First-principles data

| compound | space group | case | theory | remark | result |
|---|---|---|---|---|---|
| self-standing TiO2(001) film of 7 cationic layers derived from the bulk brookite structure | - | indices in the a, b, c = 9.2, 5.4, 5.1 Å setting, adsorbate-free | r2SCAN+rVV10 | not checked against measurements | avg. cation Bader charge, cation layer no. 1 from surface, avg. of both faces 2.24 e; avg. cation Bader charge, cation layer no. 2 from surface, avg. of both faces 2.34 e; avg. cation Bader charge, cation layer no. 3 from surface, avg. of both faces 2.35 e; avg. cation Bader charge, cation layer no. 4 from surface, avg. of both faces 2.35 e |
| RuCp2 adsorbed on Mo(110), with half a layer of O in threefold hollows (2×1) | - | molecularly adsorbed at 0.89 per nm² | r2SCAN+rVV10 | - | Bader charge on the adsorbate (net, positive for electron loss) 0.09 e; ΔWF on adsorption -0.80 eV |
| single Cu adatom at a B-type step on Cu(111) with Ge in every other edge site | - | - | PBEsol | the added element's arrangement is assumed | energy change on moving from the terrace to the foot of the step -0.587 eV |
| Si(111) slab with every first-layer Si singly terminated by Cl | - | Al atom (in C2H6Al; bonded to 2 C, and to Cl of the surface) of reacted AlMe3 (split into C2H6AlCl (with Cl from the slab, with no bond to the surface) and CH3 (on Si)), at a coverage of 0.87/nm² | r2SCAN ΔSCF on r2SCAN+rVV10 geometries | its lab check passed, but had no case like this; its calibration, in a metal, may not carry over; other products may be lower | aluminum 2p3/2 ionisation energy referred to the adsorbate-free surface's vacuum level after calibration against a single measured line 79.27 eV |
| amorphous ternary oxide containing indium and zinc in a mole ratio of 1 to 2 | - | Zn atom (bonded to 4 O; 2.50 Å from the defect) at interstitial H (charge +1; as a hydroxyl; nearest metals Zn at 2.5 Å, Zn at 2.5 Å, In at 2.7 Å, In at 2.9 Å and Zn at 3.1 Å) | HSE06 on r2SCAN geometries | such values missed their lab check; a learned potential made the glass; includes a lasting rearrangement of the glass | ⁶⁷Zn quadrupolar coupling constant C_Q -29.6 MHz |
| SF6 on (2×1) Si0.5Ge0.5(100) with the dimer dangling bonds saturated by hydrogen, one H per dimer atom | - | coverage 0.82 per nm², reacted: split into SF4 (unbound) and 2 × F (on Si), 2 S-F bonds opened | ωB97M-V//r2SCAN+rVV10 | not checked against measurements; one random arrangement of the alloy; other products may be lower | E_ads for reactive adsorption from the gas phase (negative if exothermic) -3.94 eV |
| gas-phase dissociative electron attachment e⁻ + BMe2(NMe2) → BMe2⁻ + NMe2 | - | - | ωB97M-V//ωB97X-D3(BJ) | not checked against measurements | reaction threshold energy from thermochemistry at 0 K 5.25 eV |
| monoclinic hafnium dioxide | - | S atom occupying an O lattice site, O site with Hf coordination number 3 and average bond distance 2.08 Å, supercell moment 0 μB for charge +6, 1 μB for charge +5, metastable atomic arrangement for charge +6 | r2SCAN | it has rearranged away from the named sites; the same atoms are lower as another defect; one charge is never the lowest (negative U); an unsure charge correction; other motions may carry the capture; one vibration describes it poorly; from an extrapolated curve; such barriers missed their lab check, and real ones can be far lower | Marcus barrier height for electron trapping at the defect with charge +6 0.67 eV |
| one C atom on a free-standing trigonal prismatic (1H) WS2 monolayer with one top-plane S atom removed | - | - | rev-vdW-DF2 on r2SCAN+rVV10 geometries | r2SCAN+rVV10 missed the one such barrier measured; bonds of the sheet break open; partly strain, at r2SCAN+rVV10's lattice constant | transition-state energy E_TS for penetration (isolated-atom reference) -2.10 eV |
| atomic Cl adsorbed on Si-terminated C54-TiSi2(111) precovered with 10.3 Cl per nm² | - | lateral cell area: 1.36 nm² | rev-vdW-DF2 | the surface itself rearranges; the layer rearranges into a lower form than its reference; the layer has a lower arrangement that the search missed; may include a further rebuilding of the surface | shortest Cl–Si bond length between adsorbate and surface 2.15 Å; shortest Cl–Ti bond length between adsorbate and surface 2.67 Å |
| the reaction Ru(CH2CHCH2)2(cod)(g) + 3 CH3CH(CH3)OH(g) → Ru(s) + 3 CH3C(CH3)O(g) + 14/3 CH3CHCH2(g) | - | cod: 1,5-cyclooctadiene | rev-vdW-DF2 | this method missed its lab check, putting depositions too far uphill | reaction energy from total electronic energies 0.82 eV; Gibbs reaction energy at 200 °C, all gases at 1 bar each -3.51 eV; Gibbs reaction energy at 300 °C, all gases at 1 bar each -4.32 eV; Gibbs reaction energy at 400 °C, all gases at 1 bar each -5.13 eV |
| wurtzite GaN with Be on 12.5% of the cation sites and Sn on 12.5% of the cation sites | - | stress-free, one quasi-random Ga36Be6Sn6N48 cell | r2SCAN+rVV10 | not checked against measurements | ε_11^S (static, ⊥ c) 10.48; κ_33 (static, fixed strain) 11.73 |
| the gas-phase reaction SiMe3(OPh) → SiMe3 + OPh | - | - | ωB97M-V//PBE0-D3(BJ) | not checked against measurements | bond dissociation enthalpy, ΔH_298 430.3 kJ mol⁻¹; G(products) − G(reactants) at 298 K and 1 bar 376 kJ mol⁻¹; G(products) − G(reactants) at 500 K and 1 bar 336 kJ mol⁻¹; G(products) − G(reactants) at 700 K and 1 bar 297 kJ mol⁻¹ |
| amorphous InGaZnO4 with 6.9 OH per nm² | - | band of the O-H stretch of OH bonded to Ga and In (2 modes per cell), 1.2 nm² cell | PBEsol | not checked against measurements; one small patch, and a learned potential made the glass | absolute IR intensity A per cell (E-field perpendicular to the surface) 40 km/mol |
| amorphous Al2O3 with 7.2 OH per 100 Å² of surface | - | reaction [C6H13S]* + MoO2Cl2 → Cl* + [C6H13S]MoO2Cl at a full inhibitor layer of hexanethiol (bound by HexSH + OH* → C6H13S* + H2O; 4.5 per nm²), slab cell with a surface area of 1.11 nm² | optB88-vdW//r2SCAN+rVV10 | not checked against measurements; from a constrained structure, not a true saddle; one patch of a glass that a learned potential made; the slab has a lower form | apparent barrier (transition state vs. separated reactants) -0.21 eV; ΔE‡ (from the adsorbed state) 0.30 eV |
| WNiP2 | P63/mmc | relaxed using the r2SCAN functional | PBEsol | - | average carrier speed at the Fermi level 5.14 ×10⁵ m/s |
| the gas-phase dissociative electron attachment e⁻ + RuBr3 → RuBr2 + Br⁻ | - | - | B2GP-PLYP-D3(BJ)//ωB97X-D3(BJ) | not checked against measurements | reaction threshold energy from thermochemistry at 0 K -1.13 eV |
| the Rh adatom on Al/Rh-terminated CsCl-type RhAl(110) | - | ideal cut | r2SCAN | this method missed its lab check on pure metals' adatoms; uses lower magnetic states in which it wasn't relaxed | hopping barrier along [001] 0.84 eV; E_a of diffusion ∥ [001], formation energy included, stoichiometric crystal at 300 °C 2.89 eV; migration barrier across [001] 0.84 eV; activation energy Q for diffusion transverse to [001], formation plus migration, at exact stoichiometry and 300 °C 2.89 eV |
| solid Ni(C4H7N2O2)2 (C4H7N2O2 has SMILES CC(=N[O-])C(C)=NO) | - | molecular crystal, space group C2/c | rev-vdW-DF2 | this method missed its lab check on differences between like compounds; probably too high, as the crystal has no thermal expansion or disorder; the crystal has an imaginary mode | entropy of sublimation at 298 K and 1 bar 220 J/(mol K) |
| fluorinated bixbyite In2O3(111), with 3.4 bridging F per nm², after replacing 1.1 O per nm² by 2 F each | - | reaction O(surface) + 2 HF(g) → 2 F(surface) + H2O(g), 1.78 nm² cell | r2SCAN+rVV10 | not checked against measurements | avg. reaction energy, zero to current coverage -1.56 eV; mean reaction energy between 0.6 nm⁻² and this coverage -1.47 eV |
| gas-phase dissociative electron attachment e⁻ + CH3C≡CH → CH2C≡CH + H⁻ | - | parent molecule: propyne | B2GP-PLYP-D3(BJ)//ωB97X-D3(BJ) | not checked against measurements | reaction threshold energy from thermochemistry at 0 K 3.31 eV |
| reaction Ru(Me-amd)* → Ru(CH3NC(CH3)NCH2)* + H* on Ru/Si-terminated CsCl-type RuSi(110) | - | Me-amd: N,N'-dimethylacetamidinate | harmonic transition-state theory on rev-vdW-DF2 | this method missed its lab check on barriers | log10(k_1/s⁻¹), forward step, T = 200 °C 4.5; log10(k_1/s⁻¹), forward step, T = 300 °C 5.9; log10(k_1/s⁻¹), forward step, T = 400 °C 6.9; log₁₀(k_−1/s⁻¹), reverse step, per site with θ = 1 for each reacting adsorbate, T = 300 °C 6.8 |
| electron-impact ion-pair formation of Mg⁺ and Br⁻ from gas-phase MgBr | - | - | CCSD(T)//ωB97X-D3(BJ) | not checked against measurements | reaction threshold energy from thermochemistry at 0 K 6.95 eV |
| Al | Fm-3m | cleavage through a sheet of Zn on Al sites in the (111) plane, 3.63 Zn per nm² or 1 per 4 primitive cells of the plane, neutral cell, cut between atomic planes 2.30 Å apart | r2SCAN | - | unrelaxed separation energy at an opening displacement of 2.2 Å 1.646 J m⁻²; energy per unit area to pull the two halves far apart without relaxation 1.838 J m⁻² |
| amorphous ternary oxide containing indium and zinc in a mole ratio of 2 to 1 | - | O atom (bonded to 3 In and 1 Zn at 1.99 to 2.20 Å), sample 1, generated by quenching, no defect introduced | r2SCAN | such values missed their lab check; a learned potential made the glass | C_Q (e²qQ/h) of ¹⁷O 1.84 MHz; η_Q 0.86 |
| sinoite (disilicon dinitride oxide) | - | vacancy-H pair (Va_Si–H_i), charge -3, C1 symmetry, local vibrational mode: the only one, mainly a stretch of O-H | RPBE at r2SCAN's lattice | rough, as the stretch pulls hard on its neighbours | harmonic vibrational frequency 2889 cm⁻¹ |
| an isolated pair of neutral C and F atoms | - | lowest electronic state found, head-on collision, by centre-of-mass energy | scalar-relativistic CCSD(T) | not checked against measurements | classical turning point at 1000 eV 0.229 Å; classical turning point at 3000 eV 0.1255 Å |
| hydroxylated α-cristobalite SiO2(101) (4.9 OH/nm², single silanols) | - | etch step (*O)2(*S)SiF + H2O(g) → (*O)2SiF(OH) + *SH (H2O breaking the Si-S back bond; S in place of one of the site's O neighbours), 1.63 nm² slab model | HSE06-D3(BJ)//r2SCAN+rVV10 with a ωB97M-V cluster correction | not checked against measurements | initial-state adsorption energy E_ad (negative for binding) -0.59 eV; reaction energy ΔE_r (product relative to isolated reactants) 0.31 eV |
| aqueous conversion of [Fe(CN)(H2O)5]⁺ (octahedral, quintet, ligand bound by 1 C) to [Fe(CN)(H2O)4]⁺ (trigonal bipyramidal, quintet, ligand bound by 1 C) | - | balanced by liquid water; ligand, in any protonation state: cyanide | PBE0-D3(BJ)/SMD//B3LYP-D4 with no outer waters | not checked against measurements | Gibbs energy change under standard-state conditions at 25 °C 8.0 kJ mol⁻¹ |
| amorphous In-Zn oxide (In:Zn = 1:3) | - | Zn atom (bonded to 3 O; 3.03 Å from the defect) at interstitial H (charge +1; as a hydroxyl; nearest metals Zn at 2.3 Å, In at 2.5 Å, Zn at 2.7 Å, Zn at 2.7 Å and Zn at 2.8 Å) | LAK on r2SCAN geometries | such values missed their lab check; a learned potential made the glass; includes a lasting rearrangement of the glass | ⁶⁷Zn quadrupolar coupling constant C_Q 51.7 MHz |
| pristine Co(0001) | - | ordered monolayer of the phosphonic acid C8H19O3P (R-PO(OH)2 → RPO3* + H2, R = octyl), 3.81 molecules per square nanometre, with 1 in the computational cell | r2SCAN+rVV10 on rev-vdW-DF2 geometries | not checked against measurements; uncertain by about 0.2 μB | m_spin(coated FM slab) − m_spin(uncoated FM slab) 0.6 μB per molecule |
| the gas-phase protolysis SiHCl3 + CH3CH(CH3)OH → SiHCl2OCH(CH3)2 + HCl | - | - | ωB97X-D3(BJ) | - | internuclear separation of the reacting Si–Cl bond in the first reactant 2.03 Å; Si–Cl Mayer bond order in the first reactant (reacting bond) 1.22; Hirshfeld partial charge on the Si atom of the first reactant 0.35 e; second reactant's reacting H–O bond length 0.96 Å; H–O Mayer bond order in the second reactant (reacting bond) 0.98 |